{"compound": "SiO₂ (amorphous, 4.1 surface OH per nm²)", "system": "Nb atom (in Cl3Nb; bonded to 3 Cl, and to 2 O of the surface) of the adsorbed product of the step O-H* + O-NbCl4* → (O)2NbCl3* + HCl (earlier: NbCl5 binds at O-H and loses Cl as HCl), adsorbate coverage of 0.69 per nm²", "method": "PBEsol ΔSCF on r2SCAN+rVV10 geometries", "remark": "not checked against measurements; one small patch, and a learned potential made the glass; the surface is metastable, as it has a lower form; the product may have lower forms; less sure, as electrons probably drifted into a level that the hole pulls down; less sure for a transition metal in a compound", "core-level Nb 3d5/2 binding-energy shift (relative to Nb bonded to 5 Cl in gaseous NbCl5) [eV]": -0.61}